Simulation summary

When P incorporated on the Hf sublattice in monoclinic hafnia (charge state +1, P relaxed off-center) is calculated with DFT-PBEsol, the distance r(P–O) to the 5th nearest O (counting atoms neighbouring P or its site before relaxation) is 2.86 Å, the radial force constant for the 5th shortest P–O contact (counting O atoms neighbouring P or its unrelaxed site) is -1.8 eV/Å², the distance r(P–O) to the 6th nearest O (counting atoms neighbouring P or its site before relaxation) is 2.94 Å, the radial force constant for the 6th shortest P–O contact (counting O atoms neighbouring P or its unrelaxed site) is -1.9 eV/Å², the distance r(P–O) to the 7th nearest O (counting atoms neighbouring P or its site before relaxation) is 2.96 Å and the radial force constant for the 7th shortest P–O contact (counting O atoms neighbouring P or its unrelaxed site) is -1.2 eV/Å². We ran r2SCAN+rVV10 on the etch step *TiF2 + *O + HF(g) + HF(g) → *TiF2-F + *O-H + HF(g) (HF splitting its H-F bond over TiF2 and O, with a second HF as the proton's relay) on rutile-type TiO₂(110) fluorinated to 5.2 terminal F and 5.2 bridging F per square nanometer (Ti–O = 1.86/1.90/1.90/2.02 Å and Ti–F = 1.97/1.97 Å for one Ti of the site before the step, 1.15 nm² supercell) (remark: sensitive to the slab's thickness; the surface is metastable, as it has a lower form) and found that its d_Ti-F (new bond, product) is 1.75 Å and its d_O-H (new bond, product) is 0.98 Å.